Relaxed structures from a DFT study of interstitial He at the C core of the Lomer edge dislocation in SiC (F-43m)

They can include metastable forms and reference structures, such as a clean host or a free molecule. Learned potentials proposed many of the starting structures, and made any amorphous part.

The defect in the dipole's cell (C280HeSi280), relaxed in r2SCAN:
561
Lattice="15.3561 -15.482 -1.5404 15.3562 15.482 1.5401 0 0 12.3218" pbc="T T T"
Si 15.314 -13.82 0
C 13.917 -12.652 0.001
C 16.969 -12.725 0
Si 15.747 -9.397 0
Si 18.827 -9.443 0
Si 12.737 -9.319 0.001
Si 9.729 -9.207 0.001
C 20.431 -8.354 0
C 14.276 -8.265 0
C 17.313 -8.305 0
C 8.187 -8.195 0
C 11.271 -8.207 0.001
Si 6.649 -5.162 0
Si 9.726 -5.162 0
Si 12.734 -5.072 0
Si 15.73 -4.989 0
Si 18.819 -4.95 0.001
Si 21.961 -4.886 0.003
Si 25.126 -4.886 0.003
C 8.187 -4.176 0
C 5.178 -4.059 0
C 11.196 -4.059 0
C 14.163 -3.906 0
C 17.213 -3.861 0
C 20.336 -3.794 0.002
C 26.751 -3.794 0.002
C 23.544 -3.706 0.011
Si 7.038 -1.039 0
Si 9.337 -1.04 0
Si 4.177 -0.678 0
Si 12.197 -0.678 0
Si 1.127 -0.583 0
Si 15.248 -0.583 0
Si 18.352 -0.515 0
Si 28.736 -0.515 0
Si 21.544 -0.365 0.001
Si 25.544 -0.365 0.001
C 15.067 -14.906 1.54
Si 14.074 -11.564 1.54
Si 17.123 -11.632 1.54
C 18.76 -10.562 1.54
C 15.664 -10.489 1.54
C 12.677 -10.374 1.54
Si 8.187 -7.183 1.54
Si 11.272 -7.186 1.54
Si 14.287 -7.196 1.54
Si 17.324 -7.194 1.541
Si 20.433 -7.206 1.541
Si 23.543 -7.21 1.541
C 6.64 -6.176 1.541
C 9.734 -6.176 1.54
C 12.778 -6.118 1.54
C 15.787 -6.083 1.54
C 18.866 -6.077 1.541
C 21.987 -6.04 1.542
Si 8.187 -3.174 1.54
Si 5.25 -3.016 1.54
Si 11.124 -3.017 1.54
Si 14.04 -2.822 1.54
Si 17.095 -2.759 1.54
Si 20.255 -2.668 1.54
Si 26.832 -2.668 1.54
Si 23.544 -2.538 1.544
C 6.771 -2.048 1.54
C 9.603 -2.049 1.54
C 3.929 -1.759 1.54
C 12.445 -1.759 1.54
C 15.464 -1.671 1.54
C 18.558 -1.612 1.54
C 28.529 -1.612 1.54
C 21.771 -1.481 1.541
C 25.317 -1.481 1.541
Si 6.234 1.435 1.54
Si 10.141 1.435 1.54
Si 3.047 1.597 1.541
Si 13.327 1.597 1.54
Si 16.417 1.662 1.541
Si 19.437 1.759 1.541
Si 27.65 1.759 1.541
Si 22.255 2.085 1.54
Si 24.832 2.084 1.54
C 8.187 2.408 1.54
C 4.779 2.655 1.54
C 11.595 2.655 1.54
C 14.762 2.757 1.54
C 17.814 2.83 1.541
C 20.701 3.048 1.541
C 26.386 3.048 1.54
C 23.544 3.322 1.54
Si 6.622 5.944 1.54
Si 9.753 5.944 1.54
Si 12.903 6.038 1.541
Si 15.983 6.085 1.541
Si 18.993 6.163 1.541
Si 22.002 6.275 1.541
C 8.187 7.109 1.54
C 11.299 7.128 1.541
C 14.417 7.177 1.54
C 17.454 7.217 1.541
C 20.46 7.275 1.541
Si 18.997 10.41 1.54
Si 12.912 10.531 1.541
Si 16 10.493 1.54
C 14.517 11.621 1.54
C 17.567 11.575 1.54
Si 15.314 -13.82 3.08
C 13.917 -12.652 3.08
C 16.969 -12.725 3.08
Si 15.747 -9.397 3.08
Si 18.827 -9.444 3.08
Si 12.737 -9.319 3.08
Si 9.729 -9.207 3.08
C 20.431 -8.356 3.081
C 14.276 -8.265 3.08
C 17.313 -8.305 3.08
C 8.187 -8.195 3.08
C 11.27 -8.207 3.08
Si 6.649 -5.162 3.081
Si 9.726 -5.162 3.081
Si 12.734 -5.072 3.081
Si 15.731 -4.989 3.081
Si 18.82 -4.95 3.081
Si 21.965 -4.882 3.081
Si 25.122 -4.882 3.081
C 8.187 -4.176 3.081
C 5.178 -4.059 3.081
C 11.197 -4.059 3.081
C 14.164 -3.906 3.081
C 17.214 -3.861 3.081
C 20.338 -3.792 3.081
C 26.749 -3.792 3.081
C 23.544 -3.695 3.081
Si 7.038 -1.039 3.081
Si 9.337 -1.04 3.081
Si 4.177 -0.678 3.081
Si 12.198 -0.678 3.081
Si 1.125 -0.583 3.081
Si 15.25 -0.583 3.081
Si 18.355 -0.516 3.081
Si 28.733 -0.516 3.08
Si 21.551 -0.365 3.081
Si 25.537 -0.365 3.081
C 5.896 0.377 3.081
C 10.478 0.376 3.081
C 2.798 0.515 3.081
C 13.576 0.515 3.081
C 16.664 0.576 3.081
C 19.76 0.673 3.081
C 27.327 0.673 3.08
C 22.725 1.068 3.081
C 24.362 1.068 3.081
Si 8.187 3.576 3.081
Si 4.907 3.76 3.081
Si 11.468 3.76 3.081
Si 14.608 3.85 3.081
Si 17.657 3.918 3.081
Si 20.609 4.1 3.081
Si 26.478 4.1 3.08
Si 23.544 4.287 3.081
C 6.596 4.782 3.08
C 9.778 4.782 3.08
C 12.971 4.92 3.08
C 16.066 4.992 3.081
C 19.054 5.108 3.081
C 22.013 5.269 3.081
C 25.074 5.269 3.08
Si 11.298 8.276 3.081
Si 14.407 8.288 3.081
Si 17.444 8.286 3.081
Si 20.458 8.296 3.081
C 9.744 9.442 3.082
C 12.865 9.405 3.081
C 15.944 9.399 3.081
C 18.953 9.364 3.081
Si 14.635 12.723 3.081
Si 17.69 12.66 3.081
C 16.267 13.812 3.081
C 15.069 -14.906 4.621
Si 14.075 -11.563 4.62
Si 17.123 -11.632 4.621
C 18.76 -10.561 4.621
C 15.665 -10.489 4.621
C 12.678 -10.374 4.62
Si 8.187 -7.183 4.621
Si 11.272 -7.187 4.621
Si 14.287 -7.196 4.621
Si 17.324 -7.194 4.62
Si 20.433 -7.206 4.62
Si 23.543 -7.21 4.62
C 6.641 -6.176 4.621
C 9.734 -6.176 4.621
C 12.777 -6.118 4.621
C 15.787 -6.083 4.621
C 18.866 -6.077 4.62
C 21.987 -6.04 4.619
Si 8.187 -3.174 4.621
Si 5.25 -3.016 4.621
Si 11.124 -3.017 4.621
Si 14.04 -2.822 4.621
Si 17.095 -2.759 4.621
Si 20.255 -2.668 4.621
Si 26.832 -2.668 4.621
Si 23.544 -2.538 4.617
C 6.771 -2.048 4.621
C 9.603 -2.049 4.621
C 3.929 -1.759 4.621
C 12.445 -1.759 4.621
C 15.464 -1.671 4.621
C 18.558 -1.612 4.621
C 28.529 -1.612 4.621
C 21.771 -1.481 4.62
C 25.317 -1.481 4.62
Si 6.234 1.435 4.621
Si 10.141 1.435 4.621
Si 3.047 1.597 4.621
Si 13.327 1.597 4.621
Si 16.417 1.662 4.62
Si 19.437 1.759 4.62
Si 27.65 1.759 4.62
Si 22.255 2.085 4.621
Si 24.832 2.084 4.621
C 8.187 2.408 4.621
C 4.779 2.655 4.621
C 11.595 2.655 4.621
C 14.762 2.757 4.621
C 17.814 2.83 4.62
C 20.701 3.048 4.621
C 26.386 3.048 4.621
C 23.544 3.322 4.621
Si 6.622 5.944 4.621
Si 9.753 5.943 4.621
Si 12.904 6.038 4.621
Si 15.984 6.085 4.621
Si 18.993 6.163 4.621
Si 22.002 6.275 4.62
C 8.187 7.108 4.621
C 11.3 7.126 4.621
C 14.418 7.176 4.621
C 17.454 7.217 4.621
C 20.46 7.275 4.621
Si 18.996 10.41 4.621
Si 12.911 10.532 4.621
Si 16 10.493 4.621
C 14.516 11.621 4.621
C 17.567 11.575 4.621
C 23.544 -3.706 6.15
Si 15.316 -13.819 6.161
C 13.919 -12.651 6.161
C 16.97 -12.725 6.161
Si 15.747 -9.397 6.161
Si 18.827 -9.443 6.161
Si 12.738 -9.319 6.161
Si 9.729 -9.207 6.161
C 20.431 -8.354 6.161
C 14.277 -8.265 6.161
C 17.313 -8.305 6.161
C 8.187 -8.195 6.161
C 11.27 -8.207 6.161
Si 6.649 -5.162 6.161
Si 9.726 -5.162 6.161
Si 12.734 -5.072 6.161
Si 15.73 -4.989 6.161
Si 18.819 -4.95 6.16
Si 21.961 -4.886 6.158
Si 25.126 -4.886 6.158
C 8.187 -4.177 6.161
C 5.178 -4.059 6.161
C 11.196 -4.059 6.161
C 14.163 -3.907 6.161
C 17.213 -3.861 6.161
C 20.336 -3.794 6.159
C 26.751 -3.794 6.159
Si 7.038 -1.039 6.161
Si 9.337 -1.04 6.161
Si 4.177 -0.678 6.161
Si 12.197 -0.678 6.161
Si 1.127 -0.583 6.161
Si 15.248 -0.583 6.161
Si 18.351 -0.515 6.161
Si 28.736 -0.515 6.161
Si 21.544 -0.365 6.16
Si 25.543 -0.365 6.16
C 5.897 0.377 6.161
C 10.477 0.377 6.161
C 2.799 0.515 6.161
C 13.575 0.515 6.161
C 16.662 0.576 6.161
C 19.756 0.675 6.16
C 27.331 0.675 6.16
C 22.724 1.067 6.162
C 24.363 1.067 6.162
Si 8.187 3.576 6.161
Si 4.907 3.761 6.161
Si 11.467 3.76 6.161
Si 14.607 3.85 6.161
Si 17.656 3.919 6.16
Si 20.608 4.101 6.16
Si 26.479 4.101 6.16
Si 23.544 4.29 6.159
C 6.596 4.782 6.161
C 9.778 4.782 6.161
C 12.971 4.92 6.161
C 16.066 4.992 6.161
C 19.053 5.108 6.161
C 22.012 5.27 6.16
C 25.075 5.271 6.16
Si 11.298 8.276 6.16
Si 14.407 8.288 6.161
Si 17.444 8.286 6.161
Si 20.459 8.295 6.161
C 9.744 9.442 6.16
C 12.865 9.405 6.161
C 15.944 9.399 6.161
C 18.953 9.364 6.161
Si 14.635 12.723 6.161
Si 17.69 12.66 6.161
C 16.267 13.812 6.161
C 15.072 -14.905 7.701
Si 14.075 -11.563 7.701
Si 17.124 -11.632 7.701
C 18.76 -10.561 7.701
C 15.665 -10.489 7.701
C 12.678 -10.374 7.701
Si 8.187 -7.183 7.701
Si 11.272 -7.187 7.701
Si 14.287 -7.196 7.701
Si 17.324 -7.193 7.701
Si 20.434 -7.205 7.701
Si 23.543 -7.209 7.701
C 6.641 -6.176 7.701
C 9.734 -6.176 7.701
C 12.777 -6.118 7.701
C 15.787 -6.083 7.701
C 18.866 -6.076 7.701
C 21.987 -6.037 7.701
Si 8.187 -3.174 7.701
Si 5.251 -3.017 7.701
Si 11.124 -3.017 7.701
Si 14.039 -2.822 7.701
Si 17.091 -2.759 7.701
Si 20.248 -2.666 7.698
Si 26.84 -2.666 7.698
Si 23.544 -2.563 7.674
C 6.771 -2.048 7.701
C 9.603 -2.049 7.701
C 3.931 -1.759 7.702
C 12.444 -1.758 7.701
C 15.461 -1.67 7.701
C 18.551 -1.611 7.701
C 28.536 -1.611 7.701
C 21.747 -1.479 7.694
C 25.341 -1.479 7.694
Si 6.234 1.435 7.701
Si 10.14 1.435 7.701
Si 3.049 1.598 7.701
Si 13.326 1.598 7.701
Si 16.415 1.662 7.701
Si 19.433 1.763 7.697
Si 27.654 1.763 7.697
Si 22.255 2.09 7.7
Si 24.833 2.09 7.7
C 8.187 2.408 7.701
C 4.78 2.655 7.701
C 11.595 2.655 7.701
C 14.761 2.757 7.701
C 17.812 2.831 7.701
C 20.699 3.05 7.7
C 26.388 3.05 7.7
C 23.544 3.327 7.699
Si 6.622 5.944 7.701
Si 9.753 5.944 7.701
Si 12.903 6.038 7.701
Si 15.983 6.085 7.701
Si 18.993 6.163 7.701
Si 22.002 6.275 7.701
C 8.187 7.109 7.701
C 11.299 7.128 7.701
C 14.417 7.177 7.701
C 17.454 7.217 7.701
C 20.46 7.275 7.701
Si 18.997 10.41 7.701
Si 12.912 10.531 7.701
Si 16 10.492 7.701
C 14.517 11.621 7.701
C 17.567 11.575 7.701
Si 15.316 -13.819 9.242
C 13.919 -12.651 9.242
C 16.97 -12.725 9.242
Si 15.747 -9.397 9.242
Si 18.827 -9.443 9.241
Si 12.738 -9.319 9.242
Si 9.729 -9.207 9.242
C 20.431 -8.354 9.241
C 14.277 -8.265 9.242
C 17.313 -8.305 9.241
C 8.187 -8.195 9.242
C 11.27 -8.207 9.242
Si 6.649 -5.162 9.242
Si 9.726 -5.162 9.242
Si 12.734 -5.072 9.241
Si 15.73 -4.989 9.241
Si 18.819 -4.949 9.241
Si 21.963 -4.88 9.241
Si 25.124 -4.88 9.241
C 8.187 -4.177 9.242
C 5.178 -4.059 9.242
C 11.196 -4.059 9.241
C 14.163 -3.907 9.241
C 17.212 -3.861 9.241
C 20.335 -3.79 9.241
C 26.752 -3.791 9.241
C 23.544 -3.693 9.241
Si 7.038 -1.039 9.242
Si 9.337 -1.04 9.242
He 23.543 -1.044 9.241
Si 4.178 -0.677 9.242
Si 12.196 -0.677 9.242
Si 1.129 -0.583 9.242
Si 15.246 -0.583 9.241
Si 18.343 -0.516 9.241
Si 28.744 -0.516 9.241
Si 21.497 -0.344 9.241
Si 25.59 -0.345 9.241
C 5.897 0.377 9.242
C 10.477 0.377 9.242
C 2.8 0.515 9.242
C 13.574 0.515 9.242
C 16.659 0.577 9.242
C 19.745 0.679 9.241
C 27.342 0.679 9.241
C 22.712 1.082 9.242
C 24.376 1.082 9.241
Si 8.187 3.576 9.242
Si 4.907 3.761 9.242
Si 11.467 3.76 9.242
Si 14.607 3.85 9.242
Si 17.656 3.919 9.241
Si 20.608 4.101 9.242
Si 26.479 4.101 9.241
Si 23.544 4.289 9.241
C 6.596 4.782 9.242
C 9.778 4.782 9.242
C 12.971 4.921 9.242
C 16.066 4.993 9.242
C 19.053 5.108 9.242
C 22.012 5.27 9.241
C 25.075 5.27 9.241
Si 11.297 8.277 9.242
Si 14.407 8.288 9.242
Si 17.444 8.286 9.241
Si 20.459 8.295 9.241
C 9.744 9.445 9.241
C 12.865 9.406 9.242
C 15.944 9.399 9.241
C 18.953 9.364 9.242
Si 14.639 12.723 9.241
Si 17.692 12.66 9.241
C 16.27 13.812 9.242
C 15.069 -14.906 10.782
Si 14.075 -11.563 10.783
Si 17.123 -11.632 10.782
C 18.76 -10.561 10.782
C 15.665 -10.489 10.782
C 12.678 -10.374 10.782
Si 8.187 -7.183 10.782
Si 11.272 -7.187 10.782
Si 14.287 -7.196 10.782
Si 17.324 -7.193 10.782
Si 20.434 -7.205 10.782
Si 23.543 -7.209 10.782
C 6.641 -6.176 10.782
C 9.734 -6.176 10.782
C 12.777 -6.118 10.782
C 15.787 -6.083 10.782
C 18.866 -6.076 10.782
C 21.987 -6.037 10.782
Si 8.187 -3.174 10.782
Si 5.251 -3.017 10.782
Si 11.124 -3.017 10.782
Si 14.039 -2.822 10.782
Si 17.092 -2.759 10.782
Si 20.248 -2.666 10.785
Si 26.84 -2.666 10.785
Si 23.544 -2.564 10.808
C 6.771 -2.048 10.782
C 9.603 -2.049 10.782
C 3.931 -1.759 10.782
C 12.444 -1.758 10.782
C 15.461 -1.67 10.782
C 18.551 -1.611 10.782
C 28.536 -1.611 10.782
C 21.746 -1.479 10.789
C 25.341 -1.479 10.789
Si 6.234 1.435 10.782
Si 10.14 1.435 10.782
Si 3.049 1.598 10.782
Si 13.326 1.598 10.782
Si 16.415 1.662 10.782
Si 19.433 1.763 10.786
Si 27.654 1.763 10.786
Si 22.255 2.09 10.783
Si 24.833 2.09 10.783
C 8.187 2.408 10.782
C 4.78 2.655 10.782
C 11.595 2.655 10.782
C 14.761 2.757 10.782
C 17.812 2.831 10.782
C 20.699 3.05 10.783
C 26.388 3.05 10.783
C 23.544 3.327 10.784
Si 6.622 5.945 10.782
Si 9.753 5.945 10.782
Si 12.903 6.039 10.782
Si 15.983 6.085 10.782
Si 18.993 6.163 10.782
Si 22.002 6.275 10.782
C 8.187 7.11 10.782
C 11.299 7.128 10.782
C 14.417 7.177 10.782
C 17.454 7.217 10.782
C 20.46 7.275 10.782
Si 18.997 10.41 10.782
Si 12.912 10.533 10.782
Si 16.001 10.492 10.782
C 14.518 11.621 10.782
C 17.568 11.575 10.782
C 5.897 0.377 12.322
C 10.477 0.376 12.322
C 2.799 0.515 12.322
C 13.575 0.515 12.322
C 16.662 0.576 12.322
C 19.756 0.675 12.323
C 27.331 0.675 12.323
C 22.724 1.067 12.321
C 24.363 1.067 12.321
Si 8.187 3.576 12.322
Si 4.907 3.761 12.322
Si 11.467 3.76 12.322
Si 14.607 3.85 12.322
Si 17.656 3.919 12.323
Si 20.608 4.101 12.323
Si 26.479 4.101 12.323
Si 23.544 4.29 12.324
C 6.596 4.782 12.322
C 9.778 4.782 12.322
C 12.971 4.921 12.322
C 16.066 4.993 12.322
C 19.053 5.108 12.323
C 22.012 5.27 12.323
C 25.075 5.271 12.323
Si 11.297 8.277 12.322
Si 14.407 8.288 12.322
Si 17.444 8.286 12.322
Si 20.459 8.295 12.322
C 9.744 9.445 12.322
C 12.865 9.406 12.322
C 15.944 9.399 12.322
C 18.953 9.364 12.322
Si 14.639 12.723 12.322
Si 17.692 12.66 12.322
C 16.27 13.812 12.322
